According to r2SCAN+rVV10, one triplet O2 molecule in As2Se3 in the amorphous state (lowest-energy interstitial site of one cell, centre 2.81 Å from the nearest pristine host atom, shortest contact with the host O···Se 3.37 Å, static configuration) (remark: a learned potential made the glass; the search can miss sites where the gas takes an electron or reacts) has a Bader charge of the molecule of -0.06 e, a share of the free molecule's spin that stays on it of 0.99, a bond length in the molecule of 1.228 Å, a largest displacement of an atom of the glass of 2.70 Å, a strain energy of the glass of 0.08 eV and a strain energy that stays once the gas is removed of 0.07 eV. At the r2SCAN+rVV10 level, one CH4 molecule in TiSi2O6 in the amorphous state (lowest-energy interstitial site of one cell, centre 3.01 Å from the nearest pristine host atom, shortest contact with the host H···O 2.42 Å, static configuration) (remark: a learned potential made the glass) shows a Bader charge of the molecule of 0.00 e, a longest bond length in the molecule of 1.094 Å, a largest displacement of an atom of the glass of 0.09 Å and a strain energy of the glass of 0.02 eV.